First-principles data

Formula	Symmetry	Case	Theory	Result
CrTaC2	P-6	-	PET-OMat-S (machine-learned potential)	volume 11 Å3/atom
ordered Ta0.5Nb0.5Co2	P-3m1	-	MACE-MPA-0 (machine-learned potential)	bulk modulus 215 GPa
Sc2PbSnO6	R3	neutral H interstitial, 30 atoms per supercell, pure elements as reference	PBEsol	formation energy E_f 0.9 eV
SrGaSiH	P3m1	(11-20) surface, 8.4 Å film	PBE	ionization potential (IP) 4.1 eV
NiPt	-	slab model of the (100) surface, approximately 9 Å thick, {111} in cubic notation, with ruthenium replacing the outermost platinum	r²SCAN	average DOS within approximately ±0.2 eV of the Fermi level 1.091 states/eV per atom; spin polarization near EF -52.29 %; largest atomic spin magnetic moment 1.701 Bohr magnetons
Ga2AlPAs2	P3m1	Se substituting for As (next to 4 Ga), substitution level 1/8	AM05	calculated max. energy gap near EF 0.799 eV; calculated E_LUMO − E_HOMO 0.000 eV
In3GaN4	P-43m	-	PBE+D3	volume 15 Å3/atom
Pd2AsP3	P1	-	PET-OMat-S (machine-learned potential)	S-wave velocity of the polycrystalline material 2.821 km/s; Debye temperature from elastic constants 357.8 K
MnFe6(100) surface	C2/m	13.1 Å thin film	r²SCAN	calculated band gap 0.0 eV
Ge2SiC	P3m1	neutral C vacancy, simulation box of 36 atoms	GFN1-xTB (tight binding)	average DOS within approximately ±0.4 eV of the Fermi level 0.226 states/eV per atom
ZrSnSe4	C2/m	free-standing 2D crystal, 1 layer thick	LDA	electron work function 6.0 eV
ordered CsMg0.5Cd0.5Br3(10-10) surface	P-3m1	13.1 Å thin film	PBEsol	electron affinity 2.5 eV